Simulation summary

crystal  symmetry  method  energy of formation [eV/atom]
Al3MnPt12  P4/mmm, no. 123  r2SCAN  -0.7
AuLaSSb  R-3m, no. 166  r²SCAN+rVV10  -1.2
Al2Au8Sc  C2/m, no. 12  r2SCAN  -0.4
CuO4Ru  Pnc2, no. 30  r2SCAN  -0.8
BaGaGe2Mg  I-4m2, no. 119  r2SCAN  -0.5
Pu3Rb4Se8Th  R-3m, no. 166  r²SCAN+rVV10  -1.8
Sc3GeTe2  Fddd  r2SCAN  -1.3
C3GeHf4  P63/mmc, no. 194  r2SCAN  -1.0
Cs3Ca2Br3Cl4  Immm  r²SCAN+rVV10  -2.4
C12H10ClF3O3  P-1  r²SCAN+rVV10  -0.5
Ge4La2Pd3Ru  P-4m2, no. 115  r2SCAN  -0.8
C6H6Br2O3  C2/c  r²SCAN+rVV10  -0.4
B2HfNb  Amm2, no. 38  r2SCAN  -0.8
F7K2Pb2Rb  C2/m, no. 12  r2SCAN  -2.7
Al2FeHf  P21/m, no. 11  r2SCAN  -0.3
Sm(IO3)3·2H2O  P-1  r²SCAN+rVV10  -1.1
Ag3InS3  P21/c, no. 14  r2SCAN  -0.3
GeSn3Te4Y8  R-3m, no. 166  r²SCAN+rVV10  -1.3
Ge2InPr2  P4/mbm, no. 127  r2SCAN  -0.8
CaN6Zr5  C2/m, no. 12  r2SCAN  -1.9
Ba2YBiO6  R-3  r2SCAN  -2.7
IrLaO6Rh  P-31c, no. 163  r2SCAN  -1.7
Ge2Hf2Rh  C2/m, no. 12  r2SCAN  -0.8
Eu(H2PO4)2·H2O  P-1, no. 2  r²SCAN+rVV10  -1.9
AgCu3La2Sn4  P-4m2, no. 115  r2SCAN  -0.5
Br8K3Tl5  R-3m, no. 166  r²SCAN+rVV10  -1.3
Ba4MgO12Sn3  Im-3m, no. 229  r2SCAN  -2.4
COZr4  P2/m, no. 10  r2SCAN  -1.3
Ag2Au2La  I4/mmm, no. 139  r2SCAN  -0.5
Rh5Sb2Y2  P4/mmm, no. 123  r2SCAN  -0.6
FeIrVZn  F-43m, no. 216  r2SCAN  -0.3
LaNa2Te4Tm  P2/m, no. 10  r²SCAN+rVV10  -1.6